DFT results

Formula  Symmetry  Case  Functional  Remark  Result  observed
TiMoMn4  F-43m  Ag substituting for Ti, 1 in 4  SCAN  -  density of states within about 0.4 eV of the Fermi energy 1.222 states/eV per atom  -
AlSiO3  P-31m  -  SevenNet-l3i5 (machine-learned potential)  -  elastic stiffness c44 42.55 GPa; highest phonon frequency at q = 0 for the cell used in the calculation 769.0 cm^-1; Poisson's ratio (Hill) 0.254; longitudinal sound velocity vl (polycrystalline) 8.405 km s⁻¹; polycrystalline transverse sound velocity 4.827 km s⁻¹; Debye characteristic temperature from elastic data 711.4 K  -
SrNbIr  P4/nmm  hafnium-for-niobium substitution (HfNb), substitution level 1/8  r2SCAN+SOC  -  density of states within about 0.4 eV of the Fermi energy 0.769 states/eV per atom  -
Ta₄NiAl  P4/mcc  -  PBEsol+DMFT  -  maximum PM-phase persistent d-shell moment 0.035 Bohr magnetons; largest equal-time local magnetic moment of any d shell 1.087 Bohr magnetons  -
HfSe₃ (hafnium triselenide)  P2₁/m  copper-for-hafnium substitution (CuHf), substitution level 1/8  DFT-PBEsol  doubtful: it includes the strain energy of another functional's geometry  substitution energy 5.15 eV  -
Rb2LiVF6  Fm-3m  Ti substituting for V, 1 in 4  DFT-r2SCAN  -  spin polarization ratio near the Fermi energy 37.17 %; net μ_spin per cell 6.711 Bohr magnetons; maximum spin magnetic moment on a single atom 2.073 Bohr magnetons  -
ordered Si₀.₅Sn₀.₅  Cm  -  DFT-r2SCAN  -  length of lattice vector a 14.17 Å; b-axis length 4.228 Å; c lattice constant 7.351 Å; β (conventional cell) 99.83 deg  -
Fe₂CoNi₃  P-3m1  (11-20) facet, t_film = 4.9 Å  DFT-PBEsol  -  avg. NN distance rNN 2.374 Å; film thickness t from the outermost nuclear positions 3.661 Å; min. internuclear distance 2.336 Å  -
tavorite LiPVO₄F  -  molybdenum-for-vanadium substitution (Mo_V) (site 1 of 2), 25% Mo substitution  TASK  doubtful: differences from other cells or methods may come from unequal k-meshes, smearings or other settings  maximum spin magnetic moment on a single atom 2.654 Bohr magnetons  -
UBi₂ (uranium dibismuthide)  P4/nmm  -  DFT-r2SCAN  not the ground state  density of states within about 0.2 eV of the Fermi energy 0.820 states/eV per atom; spin polarization ratio near the Fermi energy 55.14 %; maximum spin magnetic moment on a single atom 2.214 Bohr magnetons  ordered moment 2.1 μB (for U, 80 K)
LuZnSn₂  P4/nmm  (100) facet, t_film = 8.5 Å  DFT (LDA)  -  density of states within about 0.2 eV of the Fermi energy 0.537 states/eV per atom  -
TiNbCAs  P63mc  neutral As interstitial, 32-atom cell, from the pure elements  DFT (LDA)  doubtful: it includes the strain energy of another functional's geometry  defect formation energy 5.05 eV  -
VWMoRu  F-43m  (110) facet, t_film = 6.5 Å  DFT-HSE06  -  calculated band gap 0.00 eV  -
B2 LaTl  -  neutral lanthanum-site vacancy (VLa), 32-atom supercell  DFT-r2SCAN  -  density of states within about 0.4 eV of the Fermi energy 0.786 states/eV per atom  -
MnPd₉Au₂  P4/mmm  zinc-for-gold substitution (ZnAu), substitution level 1/4  DFT-HSE06  -  density of states within about 0.4 eV of the Fermi energy 0.462 states/eV per atom; spin polarization ratio near the Fermi energy -31.86 %; maximum spin magnetic moment on a single atom 4.468 Bohr magnetons  -
Pt2B  P63/mmc  -  DFT-r2SCAN  -  density of states within about 0.4 eV of the Fermi energy 0.469 states/eV per atom  -
LaIr₄Zn₈  C2/m  indium-for-zinc substitution (InZn) (next to 4 Ir and 6 Zn), substitution level 1/16  PET-MAD-S 1.6 (machine-learned potential)  -  substitution energy 0.43 eV  -
γ-trititanium pentoxide  C2/c  chromium-for-titanium substitution (CrTi) (site 2 of 2), substitution level 1/12  DFT-r2SCAN  doubtful: the cells may be in different spin or electronic states, so their differences needn't come from the stated change  substitution energy 1.68 eV  -
Ca₂Co₃O₅  Cmmm  -  DFT-PBEsol  -  total magnetic moment per atom 0.49 Bohr magnetons per atom  -
Nb₃Si₂  P4/mbm  (100) facet, t_film = 13.4 Å  r2SCAN+SOC  -  density of states within about 0.2 eV of the Fermi energy 0.610 states/eV per atom  -
ordered Ba₀.₅Sr₁.₅Pt₄GeSb₃  Fmm2  -  SevenNet-l3i5 (machine-learned potential)  doubtful: the cell and its end members may not have kept one structure  formation energy referenced to the P-4m2 phases of Ba₂Pt₄GeSb₃ and Sr₂Pt₄GeSb₃ -1.716 meV per atom  -
MnRu₅Al₄  P4/mmm  (110) facet, t_film = 8.4 Å  DFT-r2SCAN  doubtful: it includes the strain energy of another functional's geometry  surface formation energy 2.44 J m⁻²  -
Al₅As₃Se₃  Pm  neutral interstitial hydrogen (Hᵢ), 33-atom simulation cell, with respect to the elemental phases  DFT-HSE06  doubtful: it includes the strain energy of another functional's geometry  defect formation energy 1.58 eV  -
Cu₄Al  P2₁3  lead-for-aluminum substitution (PbAl), 25% Pb substitution  TM  -  density of states within about 0.4 eV of the Fermi energy 0.243 states/eV per atom  -
Ti₂GeO₆  C2/c  aluminum-for-germanium substitution (AlGe), substitution level 1/4  DFT (LDA)  -  net μ_spin per cell 1 Bohr magnetons; maximum spin magnetic moment on a single atom 0.197 Bohr magnetons  -
ordered Sc₀.₁₂₅In₀.₇₅Al₀.₁₂₅N  C2/m  neutral indium-site vacancy (VIn) (site 2 of 3), 32-atom supercell  r2SCAN+rVV10  -  net μ_spin per cell 3 Bohr magnetons; maximum spin magnetic moment on a single atom 0.432 Bohr magnetons  -
Ba₂AuP  R3m  (11-20) facet, t_film = 9.1 Å  BEEF-vdW  -  ionization potential (IP) 3.03 eV  -
ZrSSe  Pmn2₁  freestanding sheet, 5-layer  DFT (LDA)  -  hole effective mass mh* harmonically averaged over directions 0.181 m_0  -
YScAuAg  -  (110)-oriented film, thickness ~10 Å, Mg replacing the outermost Ag atoms  DFT-r2SCAN  -  density of states within about 0.2 eV of the Fermi energy 0.852 states/eV per atom  -
Ca₂CdSbBi  Cmc2₁  (100) facet, t_film = 4.7 Å  PET-OMat-S (machine-learned potential)  -  surface formation energy 0.59 J m⁻²  -
ordered Na₂Mg₀.₅Zn₀.₅Cl₂Br₂  Immm  -  WC  -  average electron effective mass 0.46 m_0  -
LiAuH₂  R-3m  (11-20) facet, t_film = 11.0 Å  rSCAN  -  ionization potential (IP) 5.08 eV  -